Simulation summary

With DFT-PBEsol, we obtain for the (100) facet of tetragonal BaHf2O6Sr (space group No. 121) (thickness t = 11.6 Å) an average nearest-neighbor distance of 2.127 Å, a film thickness (nucleus to nucleus) of 10.69 Å and a minimum interatomic distance of 1.920 Å.